Simulation summary

Crystal, Symmetry, Theory, Result
monoclinic TlAs, "C2/m, no. 12", r2SCAN+rVV10, elongation of the equilibrium crystal habit 1.09; Wulff shape flatness 1.4; dominant facet family's share of the equilibrium crystal shape (ECS) area 28 %; average surface energy of the equilibrium crystal shape 0.353 J m⁻²; nanoparticle formation energy (size 5 nm) 0.077 eV atom⁻¹; sphericity Ψ of the equilibrium particle shape 0.90
tetragonal GaZn3La, "I4mm, no. 107", r²SCAN, elongation of the equilibrium crystal habit 1; Wulff shape flatness 1.05; dominant facet family's share of the equilibrium crystal shape (ECS) area 41 %; average surface energy of the equilibrium crystal shape 1.166 J m⁻²; nanoparticle formation energy (size 5 nm) -0.318 eV atom⁻¹; sphericity Ψ of the equilibrium particle shape 0.96
quaternary Heusler AlCoFeV, -, r²SCAN, elongation of the equilibrium crystal habit 1; Wulff shape flatness 1; average surface energy of the equilibrium crystal shape 2.644 J m⁻²; nanoparticle formation energy (size 5 nm) -0.096 eV atom⁻¹; sphericity Ψ of the equilibrium particle shape 0.95
tetragonal SnV7, "I4/mmm, no. 139", r²SCAN, elongation of the equilibrium crystal habit 1; Wulff shape flatness 1.21; dominant facet family's share of the equilibrium crystal shape (ECS) area 26 %; average surface energy of the equilibrium crystal shape 2.11 J m⁻²; nanoparticle formation energy (size 5 nm) 0.177 eV atom⁻¹; sphericity Ψ of the equilibrium particle shape 0.95